body-centered tetragonal niobium dioxide (I4₁/a), S_O, on the 16f site with 3 Nb neighbours at a mean 2.04 Å by r²SCAN (remark: this charge state isn't settled) => nearest-neighbour distance dNN of S (neighbour: Nb), charge +2 2.34 Å, distance of the S atom from the lattice site, charge +2 0.12 Å